According to PBE, GaInAs2 (#8) (ordering with Cm symmetry, 44% of pairs unlike) has an energy relative to the Cm ordering with 61% unlike pairs of 7.959 meV/atom.
At the WC level, ReW2Nb (#99) (remark: doubtful: it includes the strain energy of another functional's geometry) shows a heat of formation of -0.08 eV/atom.
At the LDA level, Zn3Cd4BeTe8 (#6) ((100) plane strained biaxially by -2%) shows a cell length a of 7.665 Å, a unit-cell parameter b of 4.233 Å, a length of lattice vector c of 14.01 Å, a mass density of 6.124 g cm⁻³, an average nearest-neighbor distance of 2.580 Å and a shortest center-to-vertex distance in the Zn coordination polyhedron of 2.564 Å.
At the LDA level, ReMo2TiS8 (#156) (at the lattice parameters of ZrMo2ReS8) shows a calculated VBM–CBM gap of 0.00 eV.
According to PBE, WTiV2S8 (C2/m) has a ⟨d_NN⟩ (S site, 3-fold coordination) of 2.372 Å.
According to PBE, GeSi2N4 (#6) (at 5 GPa) (remark: without LO-TO splitting) has a highest phonon wavenumber at q = 0 (without LO–TO splitting) of 1026 cm⁻¹.
At the PET-OMAD-S (machine-learned potential) level, ZrNb7N8 (Pmmm) shows a minimum optical phonon frequency ω_min at the Γ point (imaginary modes negative) of -265.6 cm⁻¹.
At the r²SCAN+rVV10 level, InAlYN3 (#156) shows a Debye temperature from elastic wave velocities of 571.5 K.